Calculated properties

formula, space group, case, method, remark, result
P212121 BeO2H2(011) on Fm-3m BaO(100), -, -, r²SCAN+rVV10, -, work of separation 1.12 J m⁻²; shortest interfacial contact distance 0.983 Å; dipole-induced potential shift at the interface 1.72 eV
cubic BeTe(110) covered by rhombohedral Pt₂Te₃(0001), -, -, r²SCAN+rVV10, -, shortest interfacial contact distance 3.67 Å; dipole-induced potential shift at the interface 0.172 eV
La3Ga8, Immm, (114) surface, r2SCAN, -, specific surface energy 0.90 J m⁻²
SiGe (Ge content 87.5%)/In₀.₃₇₅Al₀.₅Ga₀.₁₂₅As₀.₂₅P₀.₇₅ heterostructure (substrate: Ge(110)), -, -, HSE06 + SOC, this method failed a lab check: barrier for electrons, conduction band offset Ec(second layer) − Ec(first layer) 0.207 eV
cubic CaSe(100)/cubic LiZnP(110) heterointerface, -, -, r²SCAN+rVV10 with HSE06 band edges, -, valence band offset Ev(film) − Ev(substrate) -0.738 eV; conduction band offset Ec(film) − Ec(substrate) 0.257 eV
cubic SrTiO₃(100) covered by cubic K₂Se(111), -, -, r²SCAN+rVV10, -, work of separation 0.435 J m⁻²; shortest interfacial contact distance 2.73 Å; dipole-induced potential shift at the interface -1.64 eV
cubic ZnTe(110)/orthorhombic K₂PtS₂(011) heterointerface, -, -, r²SCAN+rVV10 with HSE06 band edges, -, valence band offset Ev(film) − Ev(substrate) -0.318 eV; conduction band offset Ec(film) − Ec(substrate) -0.688 eV
β-Al₀.₂₅In₀.₂₅Ga₁.₅O₃/β-(Al₀.₁₂₅Ga₀.₈₇₅)₂O₃ heterostructure (substrate: β-Ga₂O₃(010)), -, -, a dielectric-dependent hybrid + SOC, this method failed a lab check: barrier for holes, valence band offset Ev(first layer) − Ev(second layer) -0.00999 eV